First-principles data

reaction HCOOH* → HCO* + OH* on Ru(0001) precovered with 1.9 chd per nm², 1.59 nm² cell, chd: 1,3-cyclohexadiene
functional: optB88-vdW//rev-vdW-DF2
remark: the same calculation in rev-vdW-DF2 missed its lab check on clean surfaces' barriers; the clean surface's cell may differ in width
energy of the transition state less that on the clean surface, both relative to the gas: -0.02 eV

gas-phase oxidative addition of Cl₂ to MoCl₄ to form MoCl₆
functional: CCSD(T)//ωB97X-D3(BJ)
remark: the same calculation in ωB97M-V missed its lab check on transition metals' reaction enthalpies
reaction enthalpy at 298 K: -55.4 kJ/mol

3C-SiC:Pb (F-43m, [Pb] = 3.0×10²¹ cm⁻³, 6.25% of C sites), periodic dopants in charge state q = 0, undoped lattice parameters from r2SCAN, w/o SOC
functional: LAK on r2SCAN geometries
remark: not checked against measurements; the doped cell is a semimetal; the valence band edge is ill-defined
calculated mean energy of the second-lowest impurity band in the gap (above the valence band edge): 1.08 eV
calculated bottom of the second-lowest impurity band in the gap (above the valence band edge): 0.75 eV
calculated top of the second-lowest impurity band in the gap (above the valence band edge): 1.49 eV
filling of the second-lowest impurity band in the gap: 100 %
share on Pb of the second-lowest impurity band in the gap: 32 %
share on Pb's neighbors of the second-lowest impurity band in the gap: 21 %

HF on Al/Ir-terminated IrAl(110) with 11.7 preadsorbed F atoms/nm², 1.02 nm² of surface per periodic cell
functional: rev-vdW-DF2
remark: this method missed its lab check on clean surfaces; the surface itself rearranges; the layer rearranges into a lower form than its reference; may include a further rebuilding of the surface
adsorption energy (negative if bound): -0.63 eV
change in adsorption energy from the clean surface (positive if weaker): -0.36 eV

ferroelectric o-phase (Pca21) Hf₀.₅Zr₀.₅O₂ (001) layer between two grounded Mo (110) contacts, 8 cation planes thick, ordered alloy, bcc Mo strained to fit the film, abrupt single-domain model, polarization counted from cubic fluorite, with 1 O added for each outermost cation at its top interface
functional: r2SCAN+rVV10
remark: not checked against measurements; such voltages were far off in lab checks, mostly with the wrong sign
built-in voltage (top electron barrier minus bottom, at zero displacement field): 0.22 V

Ru_3 cluster on α-cristobalite SiO₂(101) functionalized with Cl at 4.9 per nm², minimum-energy configuration found, non-reacted with the surface
functional: PBEsol
remark: the same calculation in r2SCAN+rVV10 missed its lab check; rests on an intact structure that is metastable against reacting with the surface
energy per atom relative to the bulk metal: 4.54 eV
binding energy per atom against free atoms (positive if bound): 3.22 eV

layered hexagonal (held flat) GaN with Ca on 25% of the cation sites and Nb on 12.5% of the cation sites, stress-free, one quasi-random Ga30Ca12Nb6N48 cell
functional: r2SCAN+rVV10
effective coordination number of N: 3.7
mean bond length of N: 2.038 Å

alpha-aluminum oxide (space group R3̄c, No. 167), rhodium at an interstitial site (Rhᵢ), lowest-energy configuration for each charge state
functional: HSE06
remark: the supercell may bias an open shell's anisotropy; not checked against measurements
slope of the formation energy with tensile biaxial strain in the (001) plane (charge +1, Fermi level at the valence band top): -265 meV/%
slope of the formation energy with tensile strain under uniaxial stress along [100] (charge +1, Fermi level at the valence band top): -93 meV/%

adsorbed CH₃C(C)NC(CH₂)NC(CH₂)CH₂ splitting into adsorbed CH₃C(C)NCCH₂ and CH₂C(CH₂)N on the η2-CuAl(001) slab (Al/Cu-terminated, axes b < c < a)
functional: rev-vdW-DF2
remark: this method missed its lab check
activation barrier from the adsorbed reactant: 1.23 eV

hydroxylated monoclinic HfO2(001), with 7.6 bridging OH per nm², surface O atom (bonded to 2 Hf, and to C of the adsorbate; 0.1 Å below the adsorbate-free surface's top heavy atom) beside reacted hexafluorobutadiene (turned into C4HF6 (with H from the slab, on Hf and O)), coverage 0.95 per nm²
functional: r2SCAN ΔSCF on r2SCAN+rVV10 geometries
remark: its lab check passed, but had no case like this; other products may be lower
core-level O 1s binding energy (from the vacuum level of the adsorbate-free surface, calibrated to one measured line): 537.89 eV
core-level O 1s binding-energy shift (relative to the substrate's own line): 2.59 eV
initial-state part of the O 1s shift (relative to the substrate's own line): 1.55 eV
final-state (screening) part of the O 1s shift (relative to the substrate's own line): 1.04 eV

gaseous Si(CF3)Cl3, name: trichloro(trifluoromethyl)silane
functional: binary-encounter-Bethe (BEB) theory on Hartree-Fock orbitals with an ωB97M-V threshold
remark: this method missed its lab check
peak total electron-impact ionization cross section: 14.4 Å²

H-precovered InN(0001), reaction site excepted, reaction AlCH3(g) + NH2* → NH(AlH(CH3))* (insertion in a surface bond) at a surface In atom, 0.75 ML H coverage, H on an adjacent In, 1.30 nm² surface cell
functional: r2SCAN+rVV10
remark: not checked against measurements; its electronic state is in doubt; the path was followed in a higher electronic state; the surface has already gained unpaired spins; the surface rearranged as it relaxed
adsorption energy before reaction (negative if bound): -3.86 eV

dissociation of adsorbed SiH₂F into adsorbed SiHF and H on Pt(111)
functional: rev-vdW-DF2
remark: not checked against measurements
reaction energy (each species adsorbed separately): -1.12 eV

gaseous SiOBr2, name: dibromooxosilicon
functional: binary-encounter-Bethe (BEB) theory on G0W0 levels//ωB97X-D3(BJ)
remark: this method missed its lab check
peak total electron-impact ionization cross section: 12.1 Å²

pristine bixbyite-type In₂O₃(111), surface In atom (bonded to 5 O, and to O of the adsorbate; 1.2 Å below the adsorbate-free surface's top heavy atom; one of 2 alike) beside intact adsorbed hexafluoroacetylacetone (enol), at a coverage of 0.56/nm²
functional: r2SCAN on r2SCAN+rVV10 geometries
Bader charge of In (ground state): 1.95 e
Bader charge of In (with the core hole, counting its charge): 2.37 e

decomposition of adsorbed Mo(CH₂CHCH₂)₄ to adsorbed Mo(CH₂CHCH₂)₃ and adsorbed CH₂CHCH₂ on Mo(110) with 11.4 preadsorbed O atoms per nm², 1.75 nm² of surface per periodic cell
functional: rev-vdW-DF2
remark: this method missed its lab check on clean surfaces' barriers; the layer has a lower arrangement that the search missed
activation barrier from the adsorbed reactant: 1.67 eV
energy of the transition state relative to the gas-phase reactant: 0.62 eV